DFT results

* AgC3O2N4H3 (P-1): r²SCAN+rVV10 effective mass of electrons at an angle of 19° to the normal of the ab plane 1.9 m0, effective electron mass along a direction 18° from [010] 4.8 m0, effective mass of electrons at an angle of 29° to the crystallographic a axis 5.3 m0